DFT results

Fe3AlSiGe (P4/mmm), 1 + 1 superlattice / HSE12 / theoretical VBM–CBM gap 0.00 eV
InZnAsSe (R3m) / evGW@r2SCAN / theoretical VBM–CBM gap 1.14 eV
ordered Zr0.5Ti0.5Se2 (P2/m) / HSE06+D3(BJ) / theoretical VBM–CBM gap 0.40 eV
ZnAlAu (P4/nmm), 1/1 superlattice / DFT (r2SCAN) / theoretical VBM–CBM gap 0.00 eV
MgSrBa2Se2S2 (Pm), 3/3 superlattice / HSE12 / theoretical VBM–CBM gap 2.97 eV
PbZrCaBaO6 (Cm), 1/1 superlattice / hybrid DFT (HSE06) / theoretical VBM–CBM gap 3.65 eV
CdTi (P4/nmm) / DFT (PBEsol) / theoretical VBM–CBM gap 0.00 eV
ZrCl2Br2 (P2/c) / r2SCAN+D3(BJ) / theoretical VBM–CBM gap 3.34 eV
CoMnSi (P6_3/mmc) / hybrid DFT (HSE06) / theoretical VBM–CBM gap 0.00 eV
hexagonal La2O3 / hybrid DFT (HSE06) / theoretical VBM–CBM gap 5.28 eV [lab value: band gap = 5.5 eV]
NaCdInS3 (Cm) / LAK / theoretical VBM–CBM gap 2.00 eV
ordered Cs0.5Rb0.5ZnSb (P-3m1) / CAM-B3LYP / theoretical VBM–CBM gap 3.50 eV
TlRbLi2TeSe (Pm), 2 + 2 superlattice / hybrid DFT (HSE06) / theoretical VBM–CBM gap 2.09 eV
Ni6SiGe (Fm-3m), 1 + 1 superlattice / DFT (PBEsol) / theoretical VBM–CBM gap 0.00 eV
InPtTi (P6_3/mmc) / PBEsol+DMFT / theoretical VBM–CBM gap 0.00 eV
ZnIn2GeAs2P2 (Fmm2), 1 + 1 superlattice / CAM-B3LYP / theoretical VBM–CBM gap 3.30 eV
BiRh2SbS2 (P2_1), 4/4 superlattice / r2SCANh / theoretical VBM–CBM gap 1.29 eV
ordered ZnTe0.25S0.25Se0.5 (I-4), 1/1 superlattice / hybrid DFT (HSE06) / theoretical VBM–CBM gap 2.27 eV
CrWMn2O8 (C2/m), 2 + 2 superlattice / hybrid DFT (HSE06) / theoretical VBM–CBM gap 1.26 eV
PbSnO2 (P2_1/m), 2/2 superlattice / HLE17 / theoretical VBM–CBM gap 1.27 eV
CoTiGe (Pnma) / HSEsol / theoretical VBM–CBM gap 0.00 eV
Ba2Sr2SbBiO (I4mm), 1/1 superlattice / hybrid DFT (HSE06) / theoretical VBM–CBM gap 1.14 eV
AuAgSr2Ba2O4F2 (Cm), 2/2 superlattice / DFT (PBEsol) / theoretical VBM–CBM gap 2.37 eV
CrMoAs4 (P-3m1), 2 + 2 superlattice / hybrid DFT (HSE06) / theoretical VBM–CBM gap 0.00 eV